r²SCAN with HSE06 band edges gives a vacant tellurium site in MoO6Te [R-3, #148] (remark: further charges may be stable) a transition level (+2/0) above Ev of 0.47 eV, a transition level (+2/0) below Ec of 2.41 eV, a transition level (0/-2) above Ev of 1.36 eV, a transition level (0/-2) below Ec of 1.51 eV, a transition level (-2/-6) above Ev of 1.92 eV and a transition level (-2/-6) below Ec of 0.96 eV.

r²SCAN gives the H6K2N3Na(100) surface [P42/m, #84] (half a layer of K termination above Na) an E_CBM − ESS (lowest unoccupied surface state) of 0.17 eV and a half the trace of the surface stress tensor (tensile positive) of 0.0 N/m.

r²SCAN with HSE06 band edges gives an oxygen-on-nitrogen substitution in N4SiSnZn2 [Pmn21, #31] (2a position, fractional coordinates 0, 0.68, 0.33, equilibrated with the crystal's decomposition phases) a formation energy at the VBM for charge state +1 of -1.19 eV, a formation energy at the VBM for charge state 0 of 1.34 eV and a formation energy at the VBM for charge state -1 of 4.43 eV.

r²SCAN gives the CaMgNi4(100) surface [F-43m, #216] (half a layer of Ni termination above Ca) a WF of 3.18 eV.